Al5InN6 (P31m) was studied in MACE-MPA-0 (machine-learned potential), where its speed of sound (shear waves, polycrystal) equals 4.950 km/s and its ΘD (elastic) equals 728.0 K.
Within MACE-MPA-0 (machine-learned potential), TiGeAs2O (P21) (remark: doubtful: it relaxed to a cell whose proportions differ from the given one's by over 8%) is found to have a speed of sound (shear waves, polycrystal) of 1.662 km/s and a ΘD (elastic) of 194.2 K.
CsRbSnCl6 (F-43m) was studied in SevenNet-0 (machine-learned potential), where its speed of sound (shear waves, polycrystal) equals 0.938 km/s and its ΘD (elastic) equals 97.46 K.
Within PET-OMAD-S (machine-learned potential), SnZnHgSe2S2 (No. 5) is found to have a speed of sound (shear waves, polycrystal) of 1.749 km/s and a ΘD (elastic) of 197.3 K.
Within MACE-MPA-0 (machine-learned potential), WInAl5O12 (No. 1) is found to have a speed of sound (shear waves, polycrystal) of 3.825 km/s and a ΘD (elastic) of 591.6 K.
ordered GaSb0.25P0.75 (No. 215) was studied in GGA-PBEsol, where its speed of sound (shear waves, polycrystal) equals 3.117 km/s and its ΘD (elastic) equals 367.3 K.
ordered Ga2Te0.5S1.5Se (No. 1) was studied in MACE-MPA-0 (machine-learned potential), where its speed of sound (shear waves, polycrystal) equals 2.134 km/s and its ΘD (elastic) equals 238.3 K.
Within MACE-MPA-0 (machine-learned potential), InScO3 (No. 33) is found to have a speed of sound (shear waves, polycrystal) of 3.614 km/s and a ΘD (elastic) of 522.4 K.
Within SevenNet-l3i5 (machine-learned potential), GaAlInScO6 (No. 8) is found to have a speed of sound (shear waves, polycrystal) of 3.619 km/s and a ΘD (elastic) of 523.4 K.
Al3P2As (No. 8) was studied in GFN1-xTB (tight binding), where its speed of sound (shear waves, polycrystal) equals 3.506 km/s and its ΘD (elastic) equals 418.9 K.
Within PET-OMat-S+D3(BJ) (machine-learned potential), luzonite Al0.25Ga0.75As (No. 215) is found to have a speed of sound (shear waves, polycrystal) of 2.860 km/s and a ΘD (elastic) of 333.1 K.
ordered Tl3Ta0.5Nb0.5Se4 (No. 215) was studied in PET-MAD-S 1.6 (machine-learned potential), where its speed of sound (shear waves, polycrystal) equals 0.925 km/s and its ΘD (elastic) equals 98.20 K.
Sc4O3SeS2 (C2) was studied in SevenNet-l3i5 (machine-learned potential), where its speed of sound (shear waves, polycrystal) equals 2.970 km/s and its ΘD (elastic) equals 390.1 K.
Within PET-OMAD-S (machine-learned potential), ordered Si0.125Ge0.875 (No. 215) is found to have a speed of sound (shear waves, polycrystal) of 2.863 km/s and a ΘD (elastic) of 335.7 K.
Within GGA-PBE, HfSnGeSiO8 (No. 47) is found to have a speed of sound (shear waves, polycrystal) of 3.915 km/s and a ΘD (elastic) of 585.2 K.
Within MACE-MPA-0 (machine-learned potential), TaAlPbBaO6 (No. 216) is found to have a speed of sound (shear waves, polycrystal) of 3.229 km/s and a ΘD (elastic) of 457.3 K.
Within PET-OMat-S (machine-learned potential), ordered Mo0.5W0.5SiO4 (No. 71) is found to have a speed of sound (shear waves, polycrystal) of 4.387 km/s and a ΘD (elastic) of 673.4 K.
Within PET-MAD-S 1.6 (machine-learned potential), MgHgIn4S8 (F-43m) is found to have a speed of sound (shear waves, polycrystal) of 2.252 km/s and a ΘD (elastic) of 265.3 K.
CuNiRh4S8 (F-43m) was studied in PET-OMat-S (machine-learned potential), where its speed of sound (shear waves, polycrystal) equals 2.287 km/s and its ΘD (elastic) equals 300.4 K.
PtPd3GeSi3 (No. 6) was studied in PET-MAD-S 1.6 (machine-learned potential), where its speed of sound (shear waves, polycrystal) equals 2.669 km/s and its ΘD (elastic) equals 358.6 K.
Within MACE-MPA-0 (machine-learned potential), Ga3ScO6 (No. 146) is found to have a speed of sound (shear waves, polycrystal) of 3.582 km/s and a ΘD (elastic) of 538.0 K.
Within SevenNet-0 (machine-learned potential), ordered YIn0.5Ga0.5AlN3 (No. 1) is found to have a speed of sound (shear waves, polycrystal) of 3.330 km/s and a ΘD (elastic) of 462.5 K.
Within GGA-PBEsol, ordered Ca3Si0.5Ge0.5N (No. 225) is found to have a speed of sound (shear waves, polycrystal) of 3.800 km/s and a ΘD (elastic) of 450.9 K.
Within DFT-LDA, ScSiGeNbO8 (I-4m2) is found to have a speed of sound (shear waves, polycrystal) of 4.468 km/s and a ΘD (elastic) of 678.2 K.